DFT results

Sr$_2$CaAg$_3$ (space group P-3m1), (10-10) face, 4.6-Å-thick slab | r2SCAN | calculated energy band gap: 0.00 eV
HgGe$_2$S$_2$ (space group R-3m), (11-20) face, 5.4-Å-thick slab | optB88-vdW | IP: 4.71 eV
Ta$_2$WN$_3$ (space group P-6m2), (11-20) face, 8.7-Å-thick slab | r2SCAN | γ$_{surf}$: 2.61 J m⁻²
Ag$_2$GaBO$_4$ (space group I-4) | MACE-MPA-0 (machine-learned potential) | bulk modulus B: 125 GPa
CrRu$_2$Be (space group Fm-3m) | MACE-MPA-0 (machine-learned potential) | cell volume per atom: 11.8 Å^3/atom
MgRu$_2$Ge$_2$ (space group I4/mmm), Ag substitutional on Ru, sublattice concentration 1/10 | r²SCAN+rVV10 | density of states N(E) averaged over approximately E$_F$ ± 0.4 eV: 0.378 states/eV per atom
KH$_2$N (space group P2$_1$2$_1$2), neutral N self-interstitial, pure-element reservoirs, 32-atom supercell | r2SCAN | defect formation energy: 1.53 eV
YAgSn (space group P6$_3$mc), (10-10) face, 4.0-Å-thick slab | r2SCAN | ⟨d$_{NN}$⟩: 2.862 Å | slab thickness between the outermost nuclei: 2.709 Å | minimum nearest-neighbour distance: 2.726 Å
Ta4Cr2C3 (space group P3m1), Nb substituting for Ta (site 4 of 4), 1 in 16 | HSE06 | substitution energy: 0.16 eV
InGaSb2 (space group P3m1) | r2SCAN | bulk modulus B: 46 GPa
Mg$_3$Nb$_6$O$_{11}$ (space group P-3m1), Ag substitutional on Nb, sublattice concentration 1/12 | r²SCANh | calculated largest spacing between adjacent energy levels near the Fermi level: 0.737 eV | calculated occupied-unoccupied gap: 0.737 eV
RuRh4 (space group R-3m), (10-11) surface, 4.6 Å film | PBEsol | workfunction: 5.14 eV
kesterite Cu$_2$ZnSnSe$_4$, Cr substitutional on Cu (site 1 of 2), sublattice concentration 1/8 | r2SCAN | cell spin magnetic moment: 4.927 Bohr magnetons | largest local magnetic moment (spin contribution): 4.023 Bohr magnetons
Al4N3P (space group P3m1), Ge substituting for P, 1 in 4 | PBEsol | substitution energy: 1.25 eV
Sn$_2$PtS$_5$Se (space group Cm), two-dimensional (2D) nanosheet, 1 layer thick | r²SCAN+D3(BJ) | energy of cleavage: 0.32 J m⁻²
ZrTiSe$_3$Te (space group Pm), neutral vacancy on the Se sublattice (site 3 of 6), 24-site supercell | r²SCAN+D3(BJ) | density of states N(E) averaged over approximately E$_F$ ± 0.4 eV: 0.519 states/eV per atom
GaSF (space group Pnnm), two-dimensional (2D) nanosheet, layer count 4 | r²SCAN+D3(BJ) | energy of cleavage: 0.42 J m⁻²
Ti$_2$TaCo$_3$ (space group P4/mmm), (101) face, 11.0-Å-thick slab | PBEsol | workfunction: 3.84 eV
In$_3$Se$_2$ (space group Fdd2), (100) face, 12.1-Å-thick slab | LDA | density of states N(E) averaged over approximately E$_F$ ± 0.2 eV: 0.155 states/eV per atom
V$_3$W$_2$Mo$_3$ (space group Immm), (100) face, 4.6-Å-thick slab | r2SCAN | ⟨d$_{NN}$⟩: 2.499 Å | slab thickness between the outermost nuclei: 3.101 Å | minimum nearest-neighbour distance: 2.391 Å
Mo2SSeTe2, two-dimensional (2D) nanosheet | HSE06+SOC (remark: doubtful) | IP: 5.39 eV
AuIn (space group P6$_3$/mmc), (10-10) face, 14.9-Å-thick slab | PBEsol | γ$_{surf}$: 0.71 J m⁻²
LaAg$_4$Zn (space group F-43m), Ni substitutional on Ag, sublattice concentration 1/16 | BEEF-vdW | density of states N(E) averaged over approximately E$_F$ ± 0.4 eV: 0.507 states/eV per atom
GdRuSi (space group P4/nmm), (100) face, 6.3-Å-thick slab | r2SCAN | workfunction: 3.65 eV